DFT results

Task: estimate the TASK result for As on Ga's site with added H near the interface of Al2O3 on As-terminated In0.5Ga0.5As(001) (in the In<sub>0.5</sub>Ga<sub>0.5</sub>As, 8.3 Å away from interface 1 with Al<sub>2</sub>O<sub>3</sub>, top (001) face, arsenic termination) (remark: one site in one model; a metastable level in HSE06; the passivant doesn't stay bonded at the defect; the same calculation in HSE06 missed its lab check).
Answer: trap energy E<sub>T</sub> − E<sub>V</sub> for the +1/0 transition, with respect to the In<sub>0.5</sub>Ga<sub>0.5</sub>As valence band 0.72 eV